1. schiavinatoite (BNbO4), (110) facet, 6.7 Å thick layer: GGA-PBEsol (remark: doubtful: it includes the strain energy of another functional's geometry) specific surface energy 1.5 J/m2
2. BeZn2SSe2(11-20) (No. 156), 3.8 Å thick layer: r2SCAN+D4 (remark: doubtful: it includes the strain energy of another functional's geometry) specific surface energy 0.4 J/m2
3. TaW3Si8 (No. 47), V_{Si}⁰ (next to 5 Si, 1 Ta and 4 W), pure-element reservoirs, 24-atom supercell: GGA-PBE E_form 2.7 eV
4. In4GaP4As (No. 8): GGA-PBEsol formation enthalpy -0.2 eV atom⁻¹